DFT results

formula, symmetry, system, method, result
FeVF6, R-3, -, r2SCAN+U, square root of the per-axis mean-square displacement (MSD) of Fe at 0 K 0.040 Å; square root of the per-axis mean-square displacement (MSD) of V at 0 K 0.039 Å; square root of the per-axis mean-square displacement (MSD) of F at 0 K 0.064 Å
rhombohedral Ca2YSbO6, R-3, -, r2SCAN meta-GGA, α_e 2.17; conduction-band polaron binding energy 142 meV; effective mass of the electron polaron 0.70 m₀; hole polaron coupling constant (Froehlich alpha) 4.94; hole-polaron binding energy E_b 337 meV; mean polar LO phonon energy 64 meV
Ag5VS4F2, Amm2, electrons, HSE06 with spin–orbit coupling, maximum power factor divided by relaxation time at 300 K 9.0 ×10¹⁰ W/(m K² s); maximum power factor divided by relaxation time at 600 K 22 ×10¹⁰ W/(m K² s); maximum power factor divided by relaxation time at 900 K 34 ×10¹⁰ W/(m K² s)
rhombohedral ScIn2CrO6, R3, -, r2SCAN+U and HSE06, frequency of the most intense IR-active phonon 428 cm^-1; integrated intensity of the strongest infrared absorption band 2130 km/mol; total intensity of the IR-active modes 8808 km/mol; highest longitudinal-optic (LO) polar mode frequency 689 cm^-1
rhombohedral Cm6HfO12, R-3, at a temperature of 600 K, r2SCAN meta-GGA, median MFP of heat-carrying phonons 34 nm; thermal-conductivity-weighted median phonon group velocity 2.3 km/s; thermal-conductivity-weighted median phonon lifetime 12 ps
triclinic MgMo2O2(PO4)2, P-1, at a temperature of 600 K, r2SCAN+U, third-order force as a percentage of the second-order force for classical thermal displacements 19; 4ph percentage of the scattering rate of heat-carrying modes 24; coherence contribution to lattice thermal conductivity in percent 20
triclinic BaGa2SiS6, P1, -, r2SCAN meta-GGA, frequency of the most intense Raman mode 309 cm^-1; % of total integrated Raman intensity in the dominant peak 35; Raman efficiency dS/dΩ of the most intense line 720 ×10⁻⁹ per cm per sr; summed Raman efficiency ΣS_i (all peaks) 2100 ×10⁻⁹ per cm per sr; average ion-clamped dielectric constant 5.09
orthorhombic C2H3N, Cmc21, -, r2SCAN+rVV10, maximum phonon frequency 3108 cm^-1; highest LO phonon frequency at Γ 3107 cm^-1; average phonon wavenumber 1143 cm^-1; Debye temperature θ_D from the average phonon frequency 2194 K; widest gap in the phonon density of states 829 cm^-1; zero-point energy correction 212.7 meV/atom